Computed values

MgCdSn2O6 (R3, No. 146) | r2SCAN | mh* (harmonic average over directions) 2.214 m_0 | Voigt–Reuss–Hill shear modulus 66.59 GPa | Hill Young's modulus EH 174.4 GPa | ΔH_mix relative to CdSnO3 (R-3) and MgSnO3 (R-3) 8.741 meV/atom | Poisson's ratio (Hill) 0.310 | polycrystalline longitudinal sound velocity 6.125 km s⁻¹
Rh2PtIn (I4/mmm, No. 139), Zn_In, 1 in 8 | PET-MAD-S 1.6 (machine-learned potential) | energy of substitution 0.20 eV
Nb3WNi4Ge4 (Pm, No. 6) | r2SCAN | ρ 9.808 g/cm3 | avg. NN distance rNN 2.442 Å | unit-cell edge length a 6.287 Å | lattice parameter b 3.697 Å | c-axis lattice parameter 7.196 Å | lattice parameter β (conventional cell) 91.00 deg
Ca2MgO3(11-20) slab (P-3m1, No. 164), 9.7 Å film | HSE06 | ionization potential 4.71 eV
Ca2AlGeAs(010) slab (P2_1/m, No. 11), 4.2 Å film | EV93 | ionization potential 3.08 eV
AuIn3SnSb (Pmm2), Ge substituting for Sn, 1 in 4 | r2SCAN | unit-cell edge length a 4.650 Å | lattice parameter b 4.861 Å | c-axis lattice parameter 7.231 Å | average nearest-neighbor distance at the 8-coordinate dopant site 2.994 Å | relative change in volume per atom -1.645 %
CsZnAgS2 (Cmme, No. 67) | r2SCAN-L | CBM effective mass 0.39 m_0
Hg4ZnSe2Te3 (Imm2) | Stillinger-Weber (force field) (remark: without LO-TO splitting) | highest phonon wavenumber at q = 0 (without LO–TO splitting) 288 1/cm
InAl2As3(010) slab (Cc, No. 9), 18.5 Å film | HSE06 | calculated band gap 1.68 eV
stannite-type Cu2CdSiTe4, Pt_Cd, 1 in 4 | r2SCAN | unit-cell edge length a 6.106 Å | c-axis lattice parameter 11.80 Å | average nearest-neighbor distance at the 4-coordinate dopant site 2.631 Å | relative change in volume per atom -1.849 %
LaY2Ga6 (P-31m, No. 162), Sn_Ga, 1 in 18 | HSE06 | energy of substitution 0.27 eV
Ca2InGaN2 (P4mm) | HSE12s | DOS within ~0.4 eV of EF 0.086 states/eV per atom
MgHg2Te3 (Cc, No. 9), Sb_Te (site 1 of 3), 1 in 18 | HSE06 (remark: doubtful: it includes the strain energy of another functional's geometry) | energy of substitution 1.73 eV
Ni3Al (P63/mmc), (10-10) surface, 8.7 Å film | HSE06 (remark: doubtful) | work function 4.46 eV
YPt5Pd2 (Pbam) | mBEEF | DOS within ~0.4 eV of EF 1.006 states/eV per atom
rutile MoO2(110) slab (P4_2/mnm, No. 136), 6.5 Å film | HSE06 | work function 4.97 eV [measured: MoO2 (P21/c): work function 5.9 eV (photoemission spectroscopy)]
Co2Pt(110) slab (I4/mmm, No. 139), 3.7 Å film | PBEsol | net magnetic moment μ 1.45 μB/atom
ZnSe(11-20) slab (R3m, No. 160), 6.0 Å film | HSE06 | ionization potential 6.41 eV [measured: ZnSe (phase not stated): ionisation energy 6.82 eV (photothreshold)]
ScTi2PtN (I4/mcm), (100) surface, 8.5 Å film | HISS (remark: doubtful: it includes the strain energy of another functional's geometry) | surface energy per unit area 2.20 J m-2
Ta4Mo2RuCo (R-3m, No. 166), W_Mo, 1 in 8 | r2SCAN+rVV10 | energy of substitution 0.30 eV
CuAu5Sn4(110) slab (I4, No. 79), 11.8 Å film | r2SCAN | DOS within ~0.2 eV of EF 0.327 states/eV per atom
La3Co2In4 (P3, No. 143), neutral In_Co (9-fold site), 27-atom cell | SG4 | DOS within ~0.4 eV of EF 0.809 states/eV per atom
AsSeCl (P6_3mc, No. 186), isolated sheet, 1 layer | LDA | heat of formation -0.43 eV atom⁻¹
Ag3PSe4 (Pmn2_1, No. 31), Ti_P, 1 in 4 | r2SCAN | unit-cell edge length a 7.970 Å | lattice parameter b 7.355 Å | c-axis lattice parameter 6.698 Å | average nearest-neighbor distance at the 4-coordinate dopant site 2.397 Å | relative change in volume per atom 0.669 %